Simulation summary

ωB97X-D3(BJ) gives gaseous ReO3F (name: fluorotrioxorhenium) a q_Hirshfeld(Re) of 0.98 e, a Hirshfeld charge q(O) per atom of -0.27 e and a q_Hirshfeld(F) of -0.17 e. PBEsol ΔSCF on r2SCAN+rVV10 geometries gives a surface Ga atom (bonded to 4 O, and to O of the adsorbate; 1.9 Å below the adsorbate-free surface's top heavy atom) beside intact adsorbed Si(OEt)4 on clean amorphous InGaZnO₄ (adsorption density 0.86 nm⁻²) (remark: its lab check passed, but had no case like this; one small patch, and a learned potential made the glass; its calibration, in a metal, may not carry over; at best metastable, as a reacted form is lower) a Ga 2p3/2 binding energy (referenced to the vacuum level of the adsorbate-free surface, calibrated to one measured line) of 1123.01 eV. HSE06 ΔSCF on r2SCAN geometries predicts that Ge on Zr's site next to a vacancy of O in monoclinic ZrO2 (space group P21/c) (charge +2, on the O site with 3 Zr at 2.05 to 2.16 Å, atom: Zr with 6 O at 2.03 to 2.24 Å, 2.2 Å from the defect) (remark: such values missed their lab check, which had only other elements) has a Zr 3d BE shift vs. pristine crystal of 0.64 eV. PBE0-D3(BJ) gives gaseous CuEt a Cu-C bond length (central atom to ligand) of 1.891 Å, an IAO partial charge of the central Cu atom of 0.29 e and a net atomic charge of the central copper atom by Bader partitioning of 0.21 e. harmonic transition-state theory on RPBE//rev-vdW-DF2 gives O₂_ads → 2 O_ads on Rh(111) (preadsorbed acac, 1.3 nm⁻²) (1.57 nm² cell, acac: acetylacetonate) a log10 k_fwd (s⁻¹) at 200 °C of 12.2, a log10 k_fwd (s⁻¹) at 300 °C of 12.4, a log10 k_fwd (s⁻¹) at 400 °C of 12.5 and a log₁₀(k_−1/s⁻¹), reverse step, per site with θ = 1 for each reacting adsorbate, T = 300 °C of -9.1. rev-vdW-DF2 gives the step NH₃* + O* → NH₂* + OH* on the Al-terminated γ-TiAl(110) surface (remark: the surface itself rearranges) a r(N···H) of the scissile bond in the transition structure of 2.20 Å, a r(H···O) of the newly forming bond in the transition structure of 0.98 Å, a magnitude of the imaginary vibrational wavenumber at the saddle point, slab kept rigid of 211 cm^-1, a net adsorbate charge at the transition state from Bader analysis of -1.70 e and a ΔE_ZPE‡ for the forward reaction of -0.06 eV. r2SCAN+rVV10 predicts that the reaction Al-O + HBr → Al-Br + H-O of one molecule with one Al-O bond in a-Al₂O₃ (reaction product for a single bond of length 1.77 Å selected for low TS energy, target Al bound to 4 O, departing O bound to 3 Al at 91° and 138° from the bond) (remark: a learned potential made the glass; other bonds change too; the molecule falls apart with no barrier; the attacked bond doesn't fully break) has an Al(attacked)–O(leaving) distance of 1.85 Å, an Al–Br distance (attacked atom to the molecule's Br) of 2.62 Å, a distance d(Br–H) between the molecule's Br and the H being transferred of 2.39 Å and an O(leaving)–H(transferred) distance of 0.98 Å. DFT (r2SCAN) predicts that Ti_Ga in wurtzite gallium nitride (space group P6₃mc, #186) (M_tot = 0 μ_B at q = +1, M_tot = 1 μ_B at q = 0) (remark: one charge would lose its carrier to a band; from an extrapolated curve; such values missed their lab check) has a Franck–Condon shift d_FC in charge state 0, from the geometry of charge state +1 of 0.48 eV and a HR factor, q = 0, starting at the q = +1 geometry of 7.8. DFT (r2SCAN) predicts that Ni migration by the vacancy mechanism in TaN (space group P-6m2) (on Ta's site, paired with a vacancy of Ta) has a Bader charge on Ni in the most stable configuration of 0.55 e, a magnetic moment of the nickel atom in the minimum-energy configuration of 0.85 Bohr magnetons, a relaxation volume Ω_rel of the lowest-energy state of -6.6 Å3, a closest Ni-N contact in the lowest-energy structure of 2.15 Å and a closest Ni-Ta contact in the lowest-energy structure of 2.62 Å. ωB97X-D3(BJ) gives gaseous PCl2(NHMe) (name: dichloro(methylamino)phosphine) a vibrational zero-point energy of 1.608 eV. HSE06 ΔSCF on r2SCAN geometries predicts that interstitial H in anatase TiO2 (space group I41/amd) (charge +1, atom: O with 1 H at 0.98 Å and 3 Ti at 2.09 to 2.18 Å, 1.0 Å from the defect) (remark: such values missed their lab check; r2SCAN's shift here is over 25% off that measured for like bonds) has an O 1s BE shift vs. pristine crystal of 1.90 eV. PBEsol ΔSCF on r2SCAN+rVV10 geometries gives a C atom (bonded to O and Co, and to 3 Ru of the surface; one of 2 alike) of intact adsorbed CoCp(CO)2 on Ru(0001)-(2×2) with 0.25 ML of O in hcp sites (adsorption density 0.99 nm⁻²) (remark: not checked against measurements) a ΔE_B(C 1s) relative to C bound to O and Co in CoCp(CO)2 gas after adding Φ of the adsorbate-free surface of -1.97 eV. harmonic transition-state theory on RPBE//rev-vdW-DF2 gives TiBr₃(ads) → TiBr₂(ads) + Br(ads) on C54-TiSi₂(131) (Si/Ti termination, a < b < c) a log10 k_fwd (s⁻¹) at 200 °C of 5.8, a log10 k_fwd (s⁻¹) at 300 °C of 6.9, a log10 k_fwd (s⁻¹) at 400 °C of 7.7 and a log₁₀(k_−1/s⁻¹), reverse step, per site with θ = 1 for each reacting adsorbate, T = 300 °C of 5.0. DFT (r2SCAN) predicts that interstitial O in amorphous In-Ga-Zn oxide (In:Ga:Zn = 2:1:3) (charge -2, as an oxide ion, with O bonded to Ga at 1.83 Å, In at 2.09 Å, In at 2.22 Å) (remark: a learned potential made the glass) has a highest harmonic LVM wavenumber of the defect in a rigid host of 712 cm^-1 and a Bader charge on that O atom of -1.30 e. r2SCAN + Boltzmann transport with electron-phonon scattering gives ZrTe (space group P-6m2) (remark: this method missed its lab check on Hall coefficients for a constant mean free path; its Fermi surface is small, so slight doping could change this greatly) an ordinary Hall effect (OHE) coefficient in a weak a-axis magnetic field at 295 K (negative for electrons) of 356 ×10⁻¹⁰ m³/C, a 295 K low-field ordinary Hall coefficient (B along c, electrons negative, holes positive) of 161 ×10⁻¹⁰ m³/C, a direction-averaged ordinary low-field Hall coefficient R_H at 295 K (negative for electrons) of 291 ×10⁻¹⁰ m³/C and a μ_Hall (295 K, e-ph scattering only, from direction-averaged quantities) of 720 cm²/(V s). rev-vdW-DF2 gives the reaction TiNI2* → TiI2* + N* on N/Ti-terminated TiN(100) (remark: this method puts whole depositions too far uphill) a reaction energy for separately adsorbed reactants and products of 2.82 eV. LAK on r2SCAN geometries gives an In atom (neighbours O at 2.11, 2.14, 2.31, 2.41 and 2.57 Å; nearest metal Zn at 3.01 Å; 1.86 Å from the defect) with the most spin in its sphere at an O vacancy (charge +1; the missing O was bonded to 2 In, 1 Ga and 1 Zn; nearest metals In at 1.9 Å, Zn at 2.2 Å, In at 2.4 Å, Ga at 2.6 Å and Ga at 3.7 Å) in amorphous oxide with a metal composition of In:Ga:Zn = 2:3:1 (remark: not checked against measurements; a learned potential made the glass; it may ionize in a larger cell; the isotropic part lacks core polarization; this form is never the stable one in HSE06) an a_iso(¹¹⁵In) of 6068 MHz, a ¹¹⁵In A-tensor principal value (smallest by absolute value) of 5987 MHz, a ¹¹⁵In A-tensor principal value (middle by absolute value) of 5988 MHz and a principal value of A(¹¹⁵In) with the largest magnitude of 6229 MHz. PBEsol on r2SCAN+rVV10 geometries gives a free-standing (011) film of 8 cation layers cut from polar orthorhombic (Pca21) Hf0.5Zr0.5O2 (polar axis c, Hf and Zr in alternate planes, with 1 H2O taken up on each face per 37 Å² cell) (remark: not checked against measurements; it may have no barrier to the lower form; sensitive to the arrangement of H; only metastable) a vacuum level (VL) offset of the +P face with respect to the −P face of -1.83 eV. ωB97M-V/C-PCM//B3LYP-D4 with no outer waters gives the aqueous equilibrium [Fe(H2O)6]³⁺ + C2H3N4⁻ ⇌ [Fe(C2H4N4)(OH)(H2O)4]²⁺ + H2O (ligand, in any protonation state: 3-amino-1,2,4-triazole) (remark: the same calculation in ωB97M-V/SMD missed its lab check) a common logarithm of the equilibrium binding constant at 25 °C of 38.1. r2SCAN with semicore states gives an O atom (bonded to 4 In at 2.14 to 2.22 Å) in amorphous In-Ga-Zn oxide (In:Ga:Zn = 10:1:1) (defect-free, quenched sample 3) (remark: such values missed their lab check; a learned potential made the glass; the sign means little, as η is near 1) a C_Q (e²qQ/h) of ¹⁷O of -1.60 MHz. HISS gives Cl on O's site in amorphous In-Zn oxide (In:Zn = 5:1) (at an O site originally bonded to In at 2.04 Å, In at 2.07 Å, In at 2.11 Å, Fermi level at the conduction band minimum, against ½Cl2 and ½O2) (remark: a learned potential made the glass; not checked against measurements; one site in one model) a defect formation energy E^f[X^q] for q = +1 of 1.56 eV and a defect formation energy E^f[X^q] for q = -1 of 4.59 eV. ωB97M-V//r2SCAN+rVV10 gives HfCl4 adsorbed on a full inhibitor layer of butylphosphonic acid (bound by BuPO3H2 + OH* → PC4H10O3* + H2O; 3.4 per nm²) on amorphous SiO2 with 4.1 OH per nm² (1.45 nm² cell) (remark: not checked against measurements; includes a rearrangement of the surface; one patch of a glass that a learned potential made; the slab has a lower form) an energy change on adsorption of the intact molecule (negative if bound) of -2.24 eV. r2SCAN+rVV10//rev-vdW-DF2 predicts that the reaction AlH3Cl* → AlH3* + Cl* on Al-terminated θ-CuAl2(001) (remark: this method puts whole depositions too far uphill) has a reaction energy for separately adsorbed reactants and products of 0.28 eV. PBEsol on HSE06 geometries gives a V_Si-C_Si pair in zinc-blende SiGe (an ordered alloy, charge -1, spin 1/2, about Cs symmetry, nucleus: Si with 4 Ge at 2.40 to 2.41 Å, 2.41 Å from the atom with the most spin, mean of 2 alike) (remark: the ground state is unsure; may be spin-contaminated; the isotropic part lacks core polarization) an isotropic hyperfine constant a(²⁹Si) of -18.4 MHz and a ²⁹Si dipolar hyperfine coupling T (A∥ = a_iso + 2T) of -5.22 MHz.